Computed values

* CsLuFeS3 [Cmcm]: r2SCAN+rVV10 formation energy -1.6 eV atom⁻¹
* Y6AgGe2S14 [P1]: DFT-r2SCAN hole effective mass at 19° from the normal to the ab plane 2.4 m_e, hole effective mass along a direction 10° from [1−10] 4.3 m_e, effective hole mass along a direction tilted 30° from the normal to the b–c plane 21 m_e
* Ba2Ga2SiO7 [P2_1]: DFT-r2SCAN formation energy -2.8 eV atom⁻¹
* RaPb3Cl8 [Pm-3m]: DFT-r2SCAN r2SCAN-calculated gap in the absence of spin-orbit effects 3.73 eV
* Ba2PdAu3 [Pmm2]: DFT-r2SCAN average volume per atom 28 Å^3/atom
* NiV2S5 [Cmcm]: r2SCAN+rVV10 formation energy -0.9 eV atom⁻¹
* Fe5Co3 [I4/mmm]: DFT-r2SCAN ε1 at 633 nm -0.53, optical dielectric constant (imaginary part, 633 nm) 20
* Zr3IrN [Cmcm]: DFT-r2SCAN volume-specific absorption cross-section σ_abs/V of a small sphere in H₂O (400–700 nm) 17 μm²/μm³, volume-specific absorption cross-section σ_abs/V of a small sphere in H₂O (700–1350 nm) 4.7 μm²/μm³